Computed values

Task: estimate the PBE0-D3(BJ) result for gaseous YCp2(OSiMe3).
Answer: shortest Y-C distance (centre to ligand) 2.632 Å, longest Y-C distance (centre to ligand) 2.649 Å, Y-O distance (centre to ligand) 2.046 Å, intrinsic atomic orbital charge on the central Y 1.33 e and Bader charge on the central Y 2.05 e

Task: estimate the PBE0-D3(BJ) result for gaseous YCp2(NMe2).
Answer: shortest Y-C distance (centre to ligand) 2.635 Å, longest Y-C distance (centre to ligand) 2.653 Å, Y-N distance (centre to ligand) 2.178 Å, intrinsic atomic orbital charge on the central Y 1.26 e and Bader charge on the central Y 1.99 e